Computed values

HSE06 run on monoclinic sodium nickelate finished: calculated band gap = 2.25 eV
HSE06 run on Ba5Si2Te in I4/mcm, tetragonal finished: calculated band gap = 0.00 eV
HSE06 run on Cs4ZrO4 in P21/c, monoclinic finished: calculated band gap = 4.33 eV
r2SCAN run on La5Fe2Al3 in Cmcm, orthorhombic finished: calculated band gap = 0.00 eV
r2SCAN run on PdCm4O7 in P-1, triclinic finished: calculated band gap = 0.76 eV
GW (G0W0 from r2SCAN) run on Sr4SnTe5 in I4/mmm, tetragonal finished: calculated band gap = 1.40 eV
r2SCAN+rVV10 run on Sr5Si2As6 in Pbam finished: calculated band gap = 0.00 eV
GW (G0W0 from r2SCAN) run on boron subphosphide (B6P) in R-3m, rhombohedral finished: calculated band gap = 3.36 eV [observed: band gap = 3.3 eV (boron carbide type, 300 K, indirect, E perpendicular to c, optical absorption)]